CrTaTe4 (P2/m, No. 10) by LDA => D(E) averaged from about 0.2 eV below to about 0.2 eV above E_F 0.456 states/eV per atom, spin polarization near the Fermi level -2.30 %, largest local magnetic moment (spin contribution) 2.433 μB
TaOSe (Cmmm, No. 65) by r²SCAN => D(E) averaged from about 0.2 eV below to about 0.2 eV above E_F 0.412 states/eV per atom
PdCo2 (P-3m1, No. 164) by r²SCAN => D(E) averaged from about 0.2 eV below to about 0.2 eV above E_F 0.814 states/eV per atom, average band velocity magnitude at E_F 3.830 10⁵ m/s, spin polarization near the Fermi level -65.30 %, largest local magnetic moment (spin contribution) 2.062 μB
ordered Nb0.5Ta0.5Si2 (F222, No. 22) by GGA-PBEsol => D(E) averaged from about 0.2 eV below to about 0.2 eV above E_F 0.315 states/eV per atom
Hf3Nb3C4 (P3m1, No. 156), at 16 GPa by r²SCAN => D(E) averaged from about 0.2 eV below to about 0.2 eV above E_F 0.505 states/eV per atom
CuFeSeTe (Pmm2, No. 25) by GGA-PBEsol => D(E) averaged from about 0.2 eV below to about 0.2 eV above E_F 0.839 states/eV per atom, average band velocity magnitude at E_F 2.476 10⁵ m/s, spin polarization near the Fermi level -29.48 %, largest local magnetic moment (spin contribution) 2.642 μB
HfZr2CN2 (P3m1, No. 156), under biaxial strain of -3% in the (11-20) plane by GGA-PBE => D(E) averaged from about 0.2 eV below to about 0.2 eV above E_F 0.275 states/eV per atom, E_strained − E_unstrained 38.21 meV per atom, average in-plane stress (tensile positive) -17.34 GPa
ordered W0.5Mo0.5Co3 (P-6m2, No. 187), at 10 GPa by GGA-PBEsol => D(E) averaged from about 0.2 eV below to about 0.2 eV above E_F 0.837 states/eV per atom, spin polarization near the Fermi level -0.96 %, largest local magnetic moment (spin contribution) 0.240 μB
Ni3Sn2Sb2 (Cm, No. 8) by GGA-PBE => D(E) averaged from about 0.2 eV below to about 0.2 eV above E_F 0.415 states/eV per atom
AlB2-type tantalum diboride (P6/mmm, No. 191), applied [11-20]–[1-100] shear of +3.38% by GGA-PBE => D(E) averaged from about 0.2 eV below to about 0.2 eV above E_F 0.343 states/eV per atom, average band velocity magnitude at E_F 8.500 10⁵ m/s, E_strained − E_unstrained 7.396 meV per atom, σ_shear 7.440 GPa
Ba2IrO4 (I4/mmm, No. 139), [100] axis strained uniaxially by +3% by WC => D(E) averaged from about 0.2 eV below to about 0.2 eV above E_F 0.487 states/eV per atom
La2MnSnO6 (Fm-3m, No. 225), at 10 GPa by GGA-PBE (remark: doubtful: the average over energy may be far from the value at the Fermi level itself, and can even change the other way) => D(E) averaged from about 0.2 eV below to about 0.2 eV above E_F 0.433 states/eV per atom, spin polarization near the Fermi level 18.10 %